| crystal | symmetry | system | theory | remark | result |
|---|---|---|---|---|---|
| HfO4Zr | Pc | gallium–tungsten complex (Ga_Hf–W_Hf), polar orthorhombic phase, Hf and Zr in alternate (001) planes, charge 0, spin 1/2, about C1 symmetry, nucleus: Zr with 7 O at 2.02 to 2.32 Å, 3.46 Å from the atom with the most spin | r2SCAN on HSE06 geometries | not checked against measurements; the sign means little, as η is near 1 | ⁹¹Zr quadrupole coupling constant CQ 24.8 MHz |
| a Ga vacancy near the interface of Si3N4 on the polar faces of Al0.25Ga0.75N | - | 3.2 Å into the Al0.25Ga0.75N from interface 1, the metal face, (0001), of Al0.25Ga0.75N against Si3N4, at a site bonded to 4 N | HSE06 hybrid DFT | one site in one model; a metastable level; a broken-symmetry spin state; this method missed its lab check | +1/0 CTL relative to the Al0.25Ga0.75N VBM 0.92 eV; energy from the +1/0 defect transition level up to the Al0.25Ga0.75N CBM 2.80 eV; trap energy ET − EV for the +1/0 transition, with respect to the a-Si3N4 valence band 0.14 eV; (+1/0) charge transition level below the CBM of amorphous Si3N4 4.30 eV |
| In-Ga-Zn oxide (amorphous, 4:1:1 metal atomic ratio) | - | 12 Ga atoms, defect-free, melt-quenched sample 5 | r2SCAN meta-GGA | not checked against measurements; a learned potential made the glass | SD over atoms of the Ga 1s chemical shift (initial state) 0.18 eV; minimum initial-state Ga 1s binding energy shift relative to the mean -0.37 eV; maximum ΔEB(Ga 1s) (initial-state, relative to the atoms' mean) 0.23 eV |
| bare monoclinic HfO2(001) | - | Si atom (in H7NSi3; bonded to 2 H and N, and to O of the surface; one of 2 alike) of reacted trisilylamine (split into H8NSi3 (on Hf and O) and H (on Hf)), coverage 0.95 per nm² | r2SCAN ΔSCF on r2SCAN+rVV10 geometries | its lab check passed, but had no case like this; the surface is metastable, as it has a lower form; other products may be lower | Si 2p3/2 BE (vs. E_vac of the adsorbate-free surface, one-point calibration to experiment) 106.95 eV |
| reaction Ru(EtCp)2* → Ru(cyclo[C(CH2CH3)CCHCHCH])(EtCp)* + H* on Ru(10-15) precovered with 5.9 O per nm² | - | supercell area of 1.69 nm² | RPBE//rev-vdW-DF2 | the layer rearranges into a higher form than its reference, and a lower one may exist; the search may have missed a lower arrangement of the layer; it binds differently on the clean surface | change in transition-state energy from the clean surface, with both energies relative to the gas 1.10 eV |
| β-Ga2O3 | C2/m | Co on Ga's site, on the Ga site with 6 O neighbours at a mean 2.00 Å, net spin 0 μB at charge 0 and 1 μB at charge -1, in a metastable form at charge -1 | DD-r2SCAN | the spin is unsure; a lower electronic state was found; a real capture probably passes through an excited state; the host also self-traps holes; such barriers missed their lab check, and real ones can be far lower | classical hole capture barrier at charge -1 from the configuration coordinate diagram 0.77 eV; Marcus barrier height for hole trapping at the defect with charge -1 0.71 eV |
| zircon-type HfO4Si | - | cobalt substitutional on hafnium (Co_Hf), charge -1, spin 2, about C2v symmetry, nucleus: O with 1 Si at 1.62 Å, 1 Hf at 2.10 Å and 1 Co at 2.12 Å, 2.12 Å from the atom with the most spin, mean of 2 alike | HSE06 hybrid DFT | - | isotropic ¹⁷O hyperfine constant A_iso -13.1 MHz; A_dip(¹⁷O) (A∥ = A_iso + 2A_dip) -5.90 MHz; ¹⁷O CQ 3.59 MHz; asymmetry parameter of the electric-field-gradient (EFG) tensor 0.30; atomic spin population (Voronoi partitioning) 0.123 electrons; atomic s spin population ρs (PAW sphere) 0.007 electrons |
| bare Rh(111) | - | gain peak (mostly the scissor of NH2 bonded to N and Rh) in the infrared difference spectrum (after less before, reacting groups only, field normal to the surface, 20 cm-1 line width) of the step N2H4 → NHNH2* + H* (N2H4 dissociates at a bond to H), 1.0 nm² cell | r2SCAN+rVV10 | not checked against measurements; the product may have lower forms | increase in infrared intensity per cell (equivalent single line of the same height) 18 km/mol |
| clean CoSi2(111) (Si-Co-Si trilayer at the surface) after uptake of 3.6 I/nm² | - | 1.10 nm² supercell | r2SCAN+rVV10 | from a provisional projection | mean ICOHP in the starting surface of the cobalt–silicon back bonds that remain intact, surface Co subsequently bonded to 1 added I -2.06 eV; final-state average ICOHP of the unbroken back bonds to Si of surface Co atoms having 1 added I neighbors -1.86 eV |
| hydroxylated h-La2O3(0001) with 10.0 OH nm⁻² | - | surface O atom (bonded to H and 2 La, and to Al of the adsorbate; 0.2 Å above the adsorbate-free surface's top heavy atom) beside the adsorbed product of the step O-H* + AlCl3 → O-AlCl2* + HCl, surface coverage 0.83 nm⁻² | r2SCAN ΔSCF on r2SCAN+rVV10 geometries | its lab check passed, but had no case like this; one of several forms of this termination; the surface is metastable, as it has a lower form; the substrate's O line converged slowly; the product may have lower forms | initial-state term of ΔEB(O 1s) relative to the substrate line 2.02 eV |
| polar orthorhombic Hf0.5Zr0.5O2 (S.G. 29, Pca21), 1.56% O site vacancies, uncompensated | - | (001) film, 0% biaxial strain, Hf16Zr16O63 SQS cell, homogeneous polarization switching via the tetragonal phase | DFT-LDA | the same calculation in r2SCAN+rVV10 missed its lab check; real films switch at far lower fields | intrinsic coercive field from the maximum slope of the switching path, forward 14.5 MV/cm; backward intrinsic coercive field (maximum-slope estimate from the switching path) 14.2 MV/cm |
| hydroxylated wurtzite ZnO(0001) surface with 5.6 OH per nm² in bridge sites | - | surface Zn atom (bonded to 3 O, and to O of the adsorbate; 1.2 Å below the adsorbate-free surface's top heavy atom) beside the adsorbed product of the step O-Sn(NMe2)3* + H2O → O-Sn(NMe2)2(OH)* + HNMe2 (earlier: Sn(NMe2)4 binds at O-H and loses NMe2 as HNMe2), surface coverage 0.92 nm⁻² | r2SCAN+rVV10 | the slab has an unscreened polarization field; the product may have lower forms | length of the shortest zinc–oxygen bond 1.97 angstrom; maximum Zn–O bond length 2.01 angstrom; bond length between surface Zn and adsorbate O 2.02 angstrom |